HSE06 run on CaTiO(PO4) (C2/c) finished: calculated lowest direct bandgap = 2.98 eV
r2SCAN+rVV10 run on Na2MnHfTe4 (P2/m, No. 10) finished: calculated lowest direct bandgap = 0.29 eV, calculated energy gap including spin-orbit interaction = 0.24 eV